DFT results

crystal  space group  method  result
Mg2PbSe4  I-42m  HSE  formation energy -0.82 eV/atom
CoAu3  R-3m  EAM (force field)  elastic constant C44 31.30 GPa; Poisson's ratio (Hill average) 0.402; longitudinal speed of sound in a polycrystal 3.591 km/s; transverse speed of sound in a polycrystal 1.456 km/s; elastic Debye temperature 196.5 K